Compound	System	Theory	Remark	Result
Al2SiO5 in non-crystalline form	reaction Si-O + H2O → Si-OH + H-O of one molecule with one Si-O bond, at one 1.61 Å bond picked for a low product, with the attacked Si bonded to 4 O, and the leaving O to 1 Si and 1 Al at an angle of 113° to the bond	r2SCAN+rVV10	this method missed its lab check on reaction energies; a learned potential made the glass; other bonds change too; the search is unsure in glasses with a metal	overall reaction energy from the free gas molecule and guest-free glass to the product (negative if downhill) -1.08 eV
splitting of adsorbed SiHOH into adsorbed SiOH and one hydrogen adatom on the silicon-terminated (10-11) plane of hexagonal MoSi2	-	RPBE//rev-vdW-DF2	not checked against measurements	reaction energy with each species adsorbed separately -0.38 eV
N loss from TaNF* to give TaF* and N* on N-terminated ε-TaN(10-11)	-	optB88-vdW//rev-vdW-DF2	this method puts whole depositions too far uphill	reaction energy with each species adsorbed separately 0.90 eV
H-terminated Ge(001)-(2×1) under −3.0% in-plane strain	reaction H* + H* → H2(g) (recombinative desorption) with one atom from each of two neighbouring top atoms that aren't dimerised (GeH-H and GeH-H), 2.41 nm² cell	RPBE//r2SCAN+rVV10	not checked against measurements	reaction energy to the separated products -0.34 eV; reaction energy to the adsorbed products, before desorption -0.36 eV; desorption energy E_des (gaseous product) 0.02 eV
otherwise clean Si(001)-(2×1) with one subsurface P atom directly below the reaction site	reaction H* + H* → H2(g) (recombinative desorption) at the two atoms of one dimer (Si-H and Si-H), 2.36 nm² cell	r2SCAN+rVV10	not checked against measurements	reaction energy to the separated products 2.15 eV; reaction energy to the adsorbed products, before desorption 2.08 eV; desorption energy E_des (gaseous product) 0.07 eV
amorphous SiO2 with 4.1 OH per nm²	reaction WCl5 → WCl4* + Cl*, 1.45 nm² cell	HSE06-D3(BJ)//r2SCAN+rVV10	not checked against measurements; one patch of a glass that a learned potential made; the slab has a lower form	reaction energy from the separated reactants to the adsorbed products -1.45 eV
clean (100)-oriented TiN surface	reaction [C4H12NSi]* + Hf(NMe2)4 → NMe2* + [C4H12NSi]Hf(NMe2)3* (Hf(NMe2)4 = tetrakis(dimethylamido)hafnium) at a full inhibitor layer of bis(dimethylamino)dimethylsilane (bound by SiMe2(NMe2)2 → SiC4H12N* + C2H6N*; 1.1 per nm²), 1.78 nm² cell	optB88-vdW//r2SCAN+rVV10	not checked against measurements; other bonds change too	reaction energy from the separated reactants to the adsorbed products 0.77 eV
the reaction H2* → 2 H* on Ru(10-11)	-	RPBE//rev-vdW-DF2	not checked against measurements	reaction energy with each species adsorbed separately -0.74 eV
amorphous HfO2 surface bearing 6.7 OH groups per nm²	reaction O-H* + WF6 → O-WF5* + HF, 1.19 nm² cell	ωB97M-V//r2SCAN+rVV10	not checked against measurements; one patch of a glass that a learned potential made	reaction energy from the separated reactants to the adsorbed products -1.65 eV; ΔE_rxn (separated reactants → separated products) -1.00 eV; desorption energy E_des of the gas-phase product 0.65 eV
the reaction CH3CH* → CH2CH* + H* on Co/Si-terminated CoSi2(110)	-	optB88-vdW//rev-vdW-DF2	not checked against measurements	reaction energy with each species adsorbed separately 0.31 eV
W(CH3)* → W(CH2)* + H* on W(110)	-	optB88-vdW//rev-vdW-DF2	this method puts whole depositions too far uphill	reaction energy with each species adsorbed separately -0.24 eV
the reaction SiBrN(CH3)2* → SiN(CH3)2* + Br* on Si-terminated Mo3Si(110)	-	r2SCAN+rVV10//rev-vdW-DF2	not checked against measurements	reaction energy with each species adsorbed separately 0.21 eV